Computed values

[r²SCAN+rVV10 with HSE06 band edges] α-TiNBr [Pmmn], Nb substituting for Ti (NbTi) (remark: further charges may be stable): (1+/0) thermodynamic transition level below the conduction band edge = 0.01 eV
[HSE06] Ge2As2Te5 [P-3m1]: theoretical band gap energy E_g of the free-standing monolayer = 0.61 eV
[r²SCAN with HSE06 band edges] BaSc2Si3O10 [P21/m], V on Sc's site (remark: further charges may be stable): FWHM at 300 K of the luminescence from electron capture by a centre of charge +1 = 0.75 eV
[r2SCAN] Co5Si [Pmmn], (102) surface, ending in Co5Si over Co5Si: directionally averaged tensile surface stress = 3.7 N/m
[r²SCAN+rVV10] C2H3O7PU [P21/c]: E_exfol = 32.6 meV/Å^2, exfoliation energy per atom = 55 meV per atom, monolayer E_vac − E_VBM = 7.00 eV
[r²SCAN+rVV10] (210)-oriented Sr2Ca2SbAsO surface [I4mm], Sr2Ca2SbAsO termination above Sr2Ca2SbAsO, from the bulk band edges: EA = 2.2 eV
[r²SCAN with HSE06 band edges] smithsonite (ZnCO3) [R-3c], Li on Zn's site (remark: further charges may be stable): no-phonon line energy for electron trapping by the defect in charge state 0 = 4.84 eV, structural relaxation energy after a defect of charge 0 captures an electron = 1.08 eV, average vibrational quantum for electron capture by a centre of charge 0 = 92 meV, HR factor S, lower limit (e⁻ capture, charge state 0) = 11.6, classical barrier for nonradiative electron capture in the 0 charge state = 3.29 eV, E_em (radiative e⁻ capture, initial charge 0) = 3.76 eV
[r2SCAN] Cu2Zn0.5Fe0.5SiS4 [Pmn21], random alloy: ΔE_mix = -0.1 meV per atom, regular-solution interaction parameter = -0.004 eV per shared site, volumetric mass density = 3.99 g/cc, unit-cell volume increase over the Vegard value = 0.0 %